Calculated properties

TcMg₂ [P4/nmm, No. 129] was studied in DFT-r2SCAN, where its density equals 4.39 g/cm³, its energy above competing phases equals 24 meV/atom, its cohesive energy equals 3.22 eV/atom and its states at Fermi level equals 0.32 per eV per atom.
CaAs2P [P-1] was studied in r²SCAN+rVV10, where its volume equals 22.0 Å³/atom.
Within HSE06+D3, Bi2Ge2Se5 [P-3m1] is found to have a computed least direct gap of 0.56 eV, a computed band gap with spin-orbit coupling of 0.12 eV, a density of 7.19 g/cm³ and an energy above competing phases of 31 meV/atom.
Within r²SCAN+rVV10, cristobalite-type boron orthophosphate is found to have a shear modulus of 67 GPa and a Young's modulus of 150 GPa.
Within DFT-r2SCAN, hafnium germanate [I4₁/a, No. 88] is found to have a density of 8.45 g/cm³, an energy above competing phases of -14 meV/atom and a cohesive energy of 6.42 eV/atom.
lithium metaaluminate [I4̄2d, No. 122] was studied in AFQMC on cohesion (against r²SCAN), where its correction by AFQMC to the cohesive energy equals 0.03 eV per atom.
Within DFT-r2SCAN, magnesium molybdate [P1̄, No. 2] is found to have a shear modulus of 46 GPa and a Young's modulus of 123 GPa.
Within DFT-HSE06, Ba5Ga6O14 [Cmc21] is found to have a computed band gap of 4.62 eV.
Within DFT-r2SCAN, Ag2HgSiS4 [I-42m] is found to have a bulk modulus of 63 GPa.
anhydrous lithium hydroxide [P4/nmm, No. 129] was studied in r²SCAN+rVV10, where its formation energy equals -1.66 eV/atom. Experimentally, it has a formation enthalpy of -485 kJ/mol (298 K).
The (210) surface of inverse Heusler Fe2CoSi [F-43m] was studied in DFT-r2SCAN, where its work function equals 4.34 eV.
GaHg₂CuS₄ [I4̄2m, No. 121] was studied in DFT-r2SCAN, where its computed band gap equals 0.25 eV.
CeFeCo [Imma] was studied in DFT-r2SCAN, where its magnetic moment equals 0.71 μB/atom.
The (20-1) surface of Sr2AuPb2 [C2/m] was studied in DFT-r2SCAN, where its work function equals 2.71 eV.
Within DFT-r2SCAN, Bi₄Sr₈O₁₇ [Cm, No. 8] is found to have a computed band gap of 1.35 eV.
CaMnSe2 [R-3m] was studied in r²SCAN+rVV10, where its largest atomic moment equals 4.47 μB, its magnetisation equals 0.00 T and its lead of parallel spins over the best other order equals -6 meV per magnetic atom.